DFT results

## hafnium zirconate (HfZrO4) in Cmmm, #65
PBE results
lowest ω_opt(Γ) (< 0 if imaginary): 106.5 1/cm
average electronic part of the relative permittivity: 4.866
direction-averaged n(0): 2.206

## CdHgZnSe3 in P3m1, #156
PBEsol results
lowest ω_opt(Γ) (< 0 if imaginary): 22.74 1/cm

## Pb2ScVO6 in Amm2, #38
r2SCAN results
lowest ω_opt(Γ) (< 0 if imaginary): 49.24 1/cm

## Hf2AgCd in P4mm
PBE results
lowest ω_opt(Γ) (< 0 if imaginary): 81.22 1/cm

## defect stannite zinc gallium sulfide
PBEsol results
lowest ω_opt(Γ) (< 0 if imaginary): 101.5 1/cm
average electronic part of the relative permittivity: 6.294
direction-averaged n(0): 2.509

## LuNi2Si2 in I4/mmm, #139, -3% (001) biaxial strain
r2SCAN results
lowest ω_opt(Γ) (< 0 if imaginary): 147.3 1/cm

## AgNiAsCl in R3m, #160
SevenNet-0 (machine-learned potential) results
remark: doubtful: it relaxed to a cell whose proportions differ from the given one's by over 8%
lowest ω_opt(Γ) (< 0 if imaginary): 16.49 1/cm

## GaYBi2 in P3m1, #156
MACE-MPA-0 (machine-learned potential) results
lowest ω_opt(Γ) (< 0 if imaginary): 19.27 1/cm